Calculated properties

DFT-r2SCAN run on Al₄BP₅ in I4̄m2, No. 119 finished: electron effective mass = 0.38 electron masses
DFT-PBEsol run on Cd4MgSe4Te in Imm2 finished: electron effective mass = 0.08 electron masses
HLE17 run on TaPtIn in F-43m finished: electron effective mass = 0.09 electron masses
DFT-r2SCAN run on Ga5AlN6 in C222 finished: electron effective mass = 0.20 electron masses
DFT-HSE06 run on CaLi₄P₂ in R3̄m, No. 166 finished: electron effective mass = 0.41 electron masses
DFT-PBEsol run on InAlWO₆ in P3̄1c, No. 163 finished: electron effective mass = 0.94 electron masses
DFT-r2SCAN run on RbKLaYO₄ in P2/m, No. 10 finished: electron effective mass = 0.67 electron masses
DFT (LDA) run on Sc₂InAl₂N₅ in I4mm, No. 107 finished: electron effective mass = 0.25 electron masses
DFT-HSE06 run on Al4PAsSb2 in Cm finished: electron effective mass = 0.16 electron masses
DFT-r2SCAN run on KSrHgP in F4̄3m, No. 216 finished: electron effective mass = 0.22 electron masses
DFT-PBEsol run on Cs2Au2Se3S in Amm2 finished: electron effective mass = 0.55 electron masses
DFT-PBEsol run on K₂Li₂HfSe₄ in C2/m, No. 12 (remark: doubtful) finished: electron effective mass = 0.40 electron masses